Computed values

When tetragonal Mn$_4$SnTe$_2$ (001) (space group I4/mmm) is calculated with r²SCAN+rVV10, the surface energy is 0.15 J/m^2.

We ran PBEsol+DMFT at 600 K with J = 0.6 eV and a fixed double counting, paramagnetic on tetragonal YCr$_2$Si$_2$ (space group I4/mmm) (j: 0.6, double counting: fixed, bands: pbesol, kelvin: 600) and found that its paramagnetic DMFT band gap is 0.0 eV, its DMFT mass enhancement 1/Z is 2.80, its γ$_{DMFT}$ per f.u. is 60.7 mJ/(mol K²), its largest long-time local moment (z component, paramagnetic DMFT) is 1.53 Bohr magnetons and its highest DMFT-calculated instantaneous local moment along the quantization axis is 2.47 Bohr magnetons.

When Al2BiSb (space group P-4m2) is calculated with r²SCAN+rVV10, the crystallographic density D$_x$ is 5.24 g/cm³, the formation energy ΔE$_{cp}$ relative to the most competing phases is 15 meV/atom and the cohesive energy E$_c$ is 3.31 eV atom⁻¹.

We ran DFT (r2SCAN) on tetragonal RuTaO$_4$ (space group I4$_1$md) (remark: the magnetic order is undecided) and found that its largest local moment is 0.59 Bohr magnetons, its saturation magnetisation μ_0M_s is 0.17 T and its energetic preference for ferromagnetism over the lowest-lying alternative ordering is 1 meV per magnetic atom.